DFT results

Within r²SCAN+U, a (10-1) slab of BaMn2O(PO4)2 in C2, no. 5 (O-terminated, with O and O beneath) is found to have an occupied surface-state energy referenced to the valence band top of 0.54 eV, an unoccupied surface-state position below the conduction band edge of 0.23 eV and an average surface stress (fxx + fyy)/2 (positive in tension) of 0.8 N/m.
Within DFT-HSE06, a (30-1) slab of Cu2MgSiSe2S2 in C2, no. 5 (CuSeS-terminated, with MgSi beneath, from the bulk band edges) is found to have a valence band maximum below the vacuum level of 6.1 eV.
Within r²SCAN with HSE06 band edges, Sr2MgH6 in P-3m1, no. 164 is found to have a p-type doping limit above the VBM of 2.08 eV and an EC − EF at the n-type dopability limit of 0.55 eV.
Within r²SCAN+rVV10, the (0001) surface of GeAs4Se7 in P-3m1 (ending in Se over As, Se and As, from the bulk band edges) is found to have an electron affinity χ of 4.7 eV.
Within DFT-r2SCAN, the (10-11) surface of Sc4Pt3Zn in R-3m (ending in Zn over Sc) is found to have a work function Φ of 3.7 eV.
The (110) surface of Y6In2C in Fm-3m (ending in half a plane of Y over Y2In2C) was studied in DFT-r2SCAN, where its specific surface energy equals 1.2 J/m².
A (001) slab of DyAgSe2 in P212121, no. 19 (Se-terminated, with DyAg, Se and Se beneath, from the bulk band edges) was studied in DFT-HSE06 (remark: 4f levels left out), where its electron affinity χ equals 4.3 eV.
A selenium-on-bismuth antisite (Se_Bi) in Bi4Se3S3 in Pmc21, no. 26 (crystallographic site 2b, atomic coordinates (0.5, 0.21, 0.65)) was studied in DFT-HSE06 (remark: further charges may be stable), where its trap level Et − Ev (+/−) equals 1.12 eV and its trap depth Ec − Et (+/−) equals 0.57 eV.
Within DFT-r2SCAN, a (010) slab of La3Os in Pnma, no. 62 (La-terminated, with LaOs beneath) is found to have a shift of the outer La atoms toward the vacuum, relative to the slab midplane of -0.15 Å.
Nickel at the indium position (Ni_In) in strontium indium sulfide (SrIn2S4) in Fddd, no. 70 (Wyckoff site 32h, x = 0.09, y = 0, z = 0.95) was studied in r²SCAN+rVV10 with HSE06 band edges (remark: further charges may be stable), where its unpaired electron number in the q = 0 state equals 3 and its unpaired electron number in the q = -1 state equals 2.
Pb on Bi's site in Bi2(SeO3)3 in P21/c (site 4e at 0.33 0.13 0.69) was studied in DD-RSH-CAM, where its trap level Et − Ev (+/−) equals 1.77 eV and its trap depth Ec − Et (+/−) equals 4.09 eV.
Within r²SCAN with HSE06 band edges, a substitutional bromine impurity (Br_C) in carbon (C) in Fd-3m, no. 227 (at the chemical potential limit most favorable to the defect) is found to have a defect formation energy ΔHD,q (q = +3, EF = EV) of 14.89 eV, a defect formation energy ΔHD,q (q = +2, EF = EV) of 15.27 eV, a defect formation energy ΔHD,q (q = +1, EF = EV) of 16.87 eV, a defect formation energy ΔHD,q (q = 0, EF = EV) of 19.92 eV, a defect formation energy ΔHD,q (q = -1, EF = EV) of 24.03 eV and a defect formation energy ΔHD,q (q = -2, EF = EV) of 29.38 eV.
Within DFT-r2SCAN, a (011) slab of zinc arsenate (Zn3(AsO4)2) in P21/c, no. 14 (terminated by O (out of AsO), with Zn, O, As (out of AsO) and O beneath, from the bulk band edges) is found to have a valence band maximum below the vacuum level of 8.1 eV.
Within r²SCAN+rVV10 with HSE06 band edges, an antimony vacancy (V_Sb) in orthorhombic antimony selenide in Pnma, no. 62 (4c position, (x, y, z) = (0.03, 0.25, 0.17)) (remark: further charges may be stable) is found to have a spectral width of the emission at T = 300 K (h⁺ capture, initial q = 0) of 0.41 eV.
A (100) slab of Dy2CoGa8 in P4/mmm, no. 123 (terminated by 5 Ga, with Dy2CoGa3 beneath) was studied in DFT-r2SCAN, where its work function Φ equals 4.5 eV.
Within DFT-r2SCAN, a neutral palladium vacancy (V_Pd) in Y6Pd2Ag in Immm, no. 71 (4i site at (0, 0, 0.37), Pd-rich conditions) is found to have a ΔEf of 2.2 eV.
A (331) slab of cubic barium chloride (Cl-terminated, with Ba beneath) was studied in r²SCAN+rVV10, where its occupied surface-state energy referenced to the valence band top equals 0.16 eV and its average surface stress (fxx + fyy)/2 (positive in tension) equals 0.4 N/m.
A germanium-on-tellurium antisite (Ge_Te) in BaGeTeO6 in P-6c2, no. 188 was studied in r²SCAN with HSE06 band edges, where its zero-phonon energy for electron capture at a centre of charge -1 equals 2.07 eV, its relaxation energy for electron capture in charge state -1 equals 1.50 eV, its mean phonon energy of the q → q − 1 electron-capture transition with q = -1 equals 67 meV, its lower limit of the Huang-Rhys parameter for electron capture at q = -1 equals 22.5 and its classical activation energy for non-radiative electron capture by a centre of charge -1 equals 0.05 eV.
Br on S's site in PtP2S6 in C2 (site 4c at 0.24 -0.0 0.76) was studied in r²SCAN+rVV10 with HSE06 band edges, where its spectral width of the emission at T = 300 K (h⁺ capture, initial q = 0) equals 0.31 eV.
Within DFT-HSE06, a carbon–oxygen defect pair (C_Si–O_C) in 3C-silicon carbide in F-43m, no. 216 is found to have an association energy (energy cost of separating the pair) for EF at the VBM of 1.49 eV, an association energy (energy cost of separating the pair) for EF at midgap of 1.49 eV, an association energy (energy cost of separating the pair) for EF at the CBM of 2.04 eV and an association energy (energy cost of separating the pair) for neutral defects of 2.05 eV.
A (100) slab of MgAs2 in I4122, no. 98 (terminated by 2 As, with As beneath, from the bulk band edges) was studied in DFT-HSE06, where its valence band maximum below the vacuum level equals 5.9 eV.
Within DFT-r2SCAN, dilute boron at the nitrogen position (B_N) in La3V2N6 in I4/mmm, no. 139 (remark: with a chemical potential of -1.93 eV for the replaced atom) is found to have a solution energy E_sol (elemental solute reference) of 1.55 eV.
Within DFT-HSE06, nitrogen at the oxygen position (N_O) in Ra2In2O5 in Ima2, no. 46 (crystallographic site 4b, atomic coordinates (0.25, 0.65, 0.34)) is found to have a trap level Et − Ev (0/−) of 1.65 eV and a trap depth Ec − Et (0/−) of 0.23 eV.
Within DFT-HSE06, S on O's site next to Sc on Hf's site in monoclinic HfO2 in P21/c (remark: the host may rearrange around S_O–Sc_Hf(+7); S_O–Sc_Hf(+7) may not be converged; a level of S_O–Sc_Hf may be missing; shallow levels aren't counted) is found to have a highest stable charge state q_max of 7 e.
Within PBE0, N on O's site next to a vacancy of Al in theta-Al2O3 in C2/m (remark: N_O–v_Al(+4) may not be converged; N_O–v_Al can rearrange into a lower defect; the host may rearrange around v_Al(+1)) is found to have an association energy (energy cost of separating the pair) for N_O^{•••} + V_Al^{•} -> (N_O–V_Al)^{••••} of 6.42 eV.
Within DFT-HSE06, carbon at the nitrogen position (C_N) in ScAl7N8 in Cm, no. 8 (crystallographic site 4b, atomic coordinates (0.03, 0.26, 0.18)) is found to have a trap level Et − Ev (3+/+) of 0.86 eV, a trap depth Ec − Et (3+/+) of 4.51 eV, a trap level Et − Ev (+/0) of 0.88 eV, a trap depth Ec − Et (+/0) of 4.50 eV, a trap level Et − Ev (0/−) of 2.46 eV and a trap depth Ec − Et (0/−) of 2.92 eV.
A (001) slab of AgRu2(P2O7)2 in P-1, no. 2 (terminated by half a plane of AgRu, with O beneath) was studied in DFT-r2SCAN, where its average surface stress (fxx + fyy)/2 (positive in tension) equals -0.5 N/m.
A neutral Cu vacancy in CuNb2O6 in Pbcn (Cu-rich) was studied in DFT-r2SCAN, where its ΔEf equals 3.6 eV.
Within r²SCAN+rVV10 with HSE06 band edges, Hg vacancy in MgHgCd2S4 in I-42m (remark: further charges may be stable) is found to have an emission FWHM at 300 K for electron capture in charge state -1 of 0.41 eV.
A native tungsten interstitial (W_i) in Mg3WN4 in Pmn21, no. 31 was studied in r²SCAN with HSE06 band edges, where its unpaired electron number in the q = -1 state equals 1.
A silver vacancy (V_Ag) in AgInTeSe in Cc, no. 9 was studied in DFT-HSE06, where its trap level Et − Ev (0/−) equals 0.04 eV and its trap depth Ec − Et (0/−) equals 0.88 eV.
A neutral indium vacancy (V_In) in La2RhIn8 in P4/mmm, no. 123 (Wyckoff 2e, x = 0, y = 0.5, z = 0.5, indium-rich growth conditions) was studied in DFT-r2SCAN, where its ΔEf equals 1.1 eV.